Calculations on the titanium tantalum tungsten nitride TiTaWN₃ in Pm (under an applied pressure of 4.5 GPa) with optB88-vdW yield a density of states N(E) averaged over approximately EF ± 0.4 eV of 0.212 states/eV per atom.